Computed values

1. bare alpha-Al₂O₃ (0001), C atom (bonded to 2 F and C, and to Al of the surface) of intact adsorbed hexafluorobutadiene, coverage 0.73 per nm²: r2SCAN ΔSCF on r2SCAN+rVV10 geometries (remark: its lab check passed, but had no case like this) core-level C 1s binding energy (from the vacuum level of the adsorbate-free surface, calibrated to one measured line) 293.01 eV
2. fluorinated monoclinic ZrO2(-111), with 18.0 F per nm², etch step *ZrF4 + HF(g) → *ZrF4-F + H (on 1 O) (HF splitting its H-F bond), at a site with one Zr that starts bonded to O at 1.97, O at 1.99, O at 2.24, F at 2.02, F at 2.07, F at 2.16 and F at 2.36 Å, 1.33 nm² cell: RPBE//r2SCAN+rVV10 (remark: not checked against measurements; the product is barely a minimum; the surface is metastable, as it has a lower form) reverse barrier -0.01 eV
3. bare Mo(110) surface, Cl atom (bonded to 3 Mo of the surface; one of 3 alike) of reacted SiCl4 (split into ClSi (on Mo) and 3 × Cl (on Mo)), coverage 0.89 per nm²: RPBE ΔSCF on r2SCAN+rVV10 geometries (remark: its lab check passed, but had no case like this; other products may be lower) core-level Cl 2p3/2 binding energy (from the Fermi level, calibrated to one measured line) 199.32 eV
4. H-terminated Ge(111) (one H per top Ge atom) with 2.4 H per nm² replaced by I, removal of one surface atom as GeI2(g), 1.25 nm² cell: r2SCAN+rVV10 (remark: not checked against measurements; an upper bound) removal energy (at the easiest site found, with any ligands taken from the surface) 5.38 eV
5. reaction H2O* + O* → 2 OH* on Si-terminated MnP-type RhSi(011) (axes b < a < c): rev-vdW-DF2 (remark: not checked against measurements) reaction energy (each species adsorbed separately) -1.93 eV
6. β-Si₃N₄(0001), surface coverage 6.0 NH₂ nm⁻² and 6.0 NH nm⁻², reaction N-MoCl4* + NH3 → N-MoCl3(NH2)* + HCl (co-reactant's ligand exchange; following N-H* + MoCl5 → N-MoCl4* + HCl; the grafted Mo is bonded to one N of the surface; one surface proton has also moved), 1.50 nm² cell: HSE06-D3(BJ)//r2SCAN+rVV10 (remark: not checked against measurements) adsorption energy before reaction (negative if bound) -0.83 eV
7. gaseous TeBr2, name: tellurium dibromide: ωB97M-V//ωB97X-D3(BJ) Te 5p share of the extra electron's orbital in the relaxed anion 82 %, Br 4p share of the extra electron's orbital in the relaxed anion 18 %, root-mean-square radius of the extra electron's orbital in the relaxed anion 1.9 Å
8. zinc-blende InSb (F-43m), C on In's site: HSE06 (remark: a further charge may be stable; this method missed its lab check) highest stable charge 1 e, lowest stable charge 0.00 e
9. a free-standing (001) film of 6 cation layers cut from polar orthorhombic (Pca21) Hf0.5Zr0.5O2, polar axis c, Hf and Zr in alternate planes, 1×2 cell, with 2 × (OH⁻ added on the positive face and H⁺ added on the negative face), doped with 1 Si for Hf per 53 Å² cell, dopants in the outermost cation layer at the polarization's negative face: r2SCAN on r2SCAN+rVV10 geometries (remark: not checked against measurements; includes a lasting rearrangement of the host) solution energy (taking up α-cristobalite and giving off monoclinic HfO2) -0.678 eV per Si
10. antipolar orthorhombic (Pbca) Hf0.5Zr0.5O2 with La on 12.5% of the cation sites and Nb on 12.5% of the cation sites, stress-free, one quasi-random Hf12Zr12La4Nb4O64 cell: HSE06 on r2SCAN+rVV10 geometries (remark: not checked against measurements) highest filled level relative to the polar Pca21 phase's (aligned at the anions) 0.13 eV, lowest empty level relative to the polar Pca21 phase's (aligned at the anions) -0.23 eV
11. rutile TiO2, (111) film clamped to the lattice of MoO2, space group C2/c: PBEsol (remark: not checked against measurements) strain energy relative to the stress-free cell 58.2 meV per formula unit, mean in-plane stress (positive if tensile) 5.9 GPa, strain imposed on the film's plane through the basal lattice constant (positive if tensile) 5.49 %, strain imposed on the film's plane through lattice constant c (positive if tensile) -5.65 %
12. aqueous conversion of [TiF2(H2O)4]²⁺ (octahedral, singlet) to [TiF2(H2O)5]²⁺ (pentagonal bipyramidal, singlet), balanced by liquid water: r2SCAN-D4/SMD//B3LYP-D4 with no outer waters (remark: not checked against measurements) standard Gibbs energy change at 25 °C 18.0 kJ/mol